Calculated properties

With r²SCAN, we obtain for Cd3Hf5O13 (R-3) a density of 8.96 g/cm³, an energy above competing phases of 105 meV/atom and a cohesive energy of 6.40 eV/atom.

With r²SCAN, we obtain for NbPt (Pmmn) a formation energy of -0.66 eV per atom.

Calculations on the (111) facet of CsBeVO4 (F-43m) with r²SCAN yield a surface energy of 0.48 J/m².

With r²SCAN+rVV10, we obtain for Ti12GeW2O32 (C2) a volume of 10.4 Å³ per atom.

Calculations on InAlS3 (P31c) with r²SCAN+rVV10 yield a magnetic moment of 0.00 μB per atom.

With r²SCAN, we obtain for CaZrSiS2 (P4/nmm) a density of 3.80 g/cm³, a cohesive energy of 5.29 eV/atom and a states at Fermi level of 0.086 per eV per atom.

Calculations on the (001) surface of NdCoSi (P4/nmm) (no spin) with r²SCAN+rVV10 yield a work function of 2.87 eV.

With band alignment in G0W0 (on r²SCAN's bands), we obtain for the (10-10) facet of RaZn3O4 (P3121) an ionisation energy by G0W0 at the most stable face of 5.69 eV and an electron affinity by G0W0 of 2.53 eV.

Calculations on Cs2AgSbTe4 (Fddd) with r²SCAN+rVV10 yield a shear modulus of 5.7 GPa and a Young's modulus of 14.8 GPa.

With r²SCAN+rVV10, we obtain for β-Ag2Te (P21/c) a magnetic moment of 0.00 μB per atom.

With r²SCAN+rVV10, we obtain for InNbMoO7 (P21/m) a calculated least direct gap of 2.88 eV.

Calculations on the (100) surface of Rb2WS4 (C2/m) (against: water) with band alignment (HSE06, as a correction to r²SCAN+rVV10) yield a margin for making hydrogen at pH 7 by HSE06 of 1.51 eV, a margin for making oxygen at pH 7 by HSE06 of -0.02 eV and a limiting margin for splitting neutral water by HSE06 of -0.02 eV.

Calculations on interstitial H in Sr2ScTaO6 (P21/c) with r²SCAN (remark: may include the filling of a band) yield a binding energy of one added H atom of -2.47 eV.

With r²SCAN, we obtain for LaGe3 (R-3m) a density of 6.75 g/cm³, an energy above competing phases of 101 meV/atom, a cohesive energy of 4.36 eV/atom and a states at Fermi level of 0.43 per eV per atom.

Calculations on Fe3Ni4Sb4 (P-43m) with r²SCAN yield a bulk modulus of 114 GPa.

With r²SCAN, we obtain for the (10-14) facet of Zr2WRe3 (R-3) a work function of 4.06 eV.

With r²SCAN, we obtain for the (100) surface of Li4CuGaSe4 (P21/m) an ionization energy of 4.27 eV.

Calculations on Li2GeSe3 (Cmc21) with r²SCAN+rVV10 yield a shear modulus of 13 GPa and a Young's modulus of 35 GPa.

With r²SCAN, we obtain for a neutral In monovacancy (V_In) in Ti2In2N (R-3m) a change of the net moment by a vacancy of 0.00 μB.

With r²SCAN, we obtain for the (210) facet of TaMoB2 (P21/m) (remark: on (210), next to B, Mo and Ta) a barrier to splitting adsorbed N2 in r2SCAN of 0.58 eV and an energy of N2's fragments side by side in r2SCAN of -2.18 eV.

Calculations on copper germanium sulfide (Cu2GeS3) (Imm2) with the study of doping limits (r²SCAN, against HSE06's band edges) yield a p-type doping limit above the valence-band top of -0.92 eV and a n-type doping limit below the conduction-band bottom of -0.13 eV.

Calculations on SrLaSbSe4 (Pnma) with r²SCAN+rVV10 yield a volume of 28.1 Å³ per atom.

With HSE06+D3, we obtain for CsLiZnAl2Te5 (P2221) a volume of 30.5 Å³ per atom.

With r²SCAN+rVV10, we obtain for Pt2Cu (Pnma) a shear modulus of 82 GPa and a Young's modulus of 222 GPa.